DFT results

Y at the Σ13 (510)[001] symmetric tilt grain boundary in bcc Mo, Mo substitutional site, 2.2 Å off the boundary plane, 1 solute/0.76 nm² by r²SCAN (remark: this method missed its lab check) -> segregation energy relative to a substitutional site in bulk Mo (negative = favorable segregation) -0.87 eV